Simulation summary

Calculations on BeBrCl [Ima2] (+2% uniaxial strain along [001], other dimensions held) with r2SCAN+D3(BJ) (remark: doubtful) yield a m_h* (harmonic average over directions) of 3.294 m_e.

With DFT-LDA, we obtain for tetragonal Ga2Sr3O5Cl2 [#139] (on the lattice of Ca3Ga2O5Cl2) a m_h* (harmonic average over directions) of 1.454 m_e.

Calculations on tetragonal PbGeSi14 [#115] with rSCAN (remark: doubtful: the gap is so narrow that the bands may be inverted) yield a m_h* (harmonic average over directions) of 0.199 m_e.

Calculations on orthorhombic ordered Sn0.5Ge0.5Se0.5Te0.5 [#31] (+1.5% uniaxial strain along [100], other dimensions held) with rev-vdW-DF2 yield a m_h* (harmonic average over directions) of 0.190 m_e, an E_strained − E_unstrained of 1.127 meV atom⁻¹ and a uniaxial stress (+ tensile, − compressive) of 0.927 GPa.

Calculations on trigonal Mg2BaP2 [#164] (+2.25% biaxial strain in the (0001) plane, other dimensions held) with DFT-LDA yield a m_h* (harmonic average over directions) of 0.355 m_e.

With GFN1-xTB (tight binding), we obtain for β-Si3N4 (+4.5% shear strain between [1-100] and [11-20]) a m_h* (harmonic average over directions) of 1.710 m_e, an E_strained − E_unstrained of 5.716 meV atom⁻¹ and a shear stress of 3.579 GPa.

Calculations on WMoS4 [P-6m2] (+1% uniaxial strain along [11-20]) with optB88-vdW yield a m_h* (harmonic average over directions) of 0.719 m_e, an E_strained − E_unstrained of 1.156 meV atom⁻¹ and a uniaxial stress (+ tensile, − compressive) of 1.996 GPa.

Calculations on monoclinic ordered Sc0.5Al0.5N [#12] with vdW-DF-cx yield a m_h* (harmonic average over directions) of 0.429 m_e.

With DFT (PBE), we obtain for tetragonal SnZrBa2O6 [#123] (remark: doubtful) a m_h* (harmonic average over directions) of 1.253 m_e.

With GLLB-SC, we obtain for trigonal ScGe2SbTe5 [#156] a m_h* (harmonic average over directions) of 0.128 m_e.

Calculations on zinc-blende SnC with SCAN yield a m_h* (harmonic average over directions) of 0.177 m_e.

With PW91, we obtain for tetragonal Ag3LiCl2Br2 [#99] a m_h* (harmonic average over directions) of 0.567 m_e.

Calculations on rhombohedral Be2CsBO3F2 [#155] with DFT (PBEsol) (remark: doubtful) yield a m_h* (harmonic average over directions) of 2.524 m_e.

Calculations on Li5PS4Cl2 [Amm2] (+1.5% uniaxial strain along [010]) with TPSS yield a m_h* (harmonic average over directions) of 1.488 m_e.

With DFT (r2SCAN), we obtain for Zn4GeSi3N8 [P-4] (-0.8% biaxial strain in the (110) plane) (remark: doubtful) a m_h* (harmonic average over directions) of 1.288 m_e.

Calculations on monoclinic FeKSe2 [#15] (+1.5% biaxial strain in the (001) plane, other dimensions held) with DFT-LDA yield a m_h* (harmonic average over directions) of 0.950 m_e and a maximum spin magnetic moment on a single atom of 2.967 μB. When unstrained FeKSe2 (C2/c) is measured, the ordered moment is 3 μB (for Fe, moment perpendicular to chain).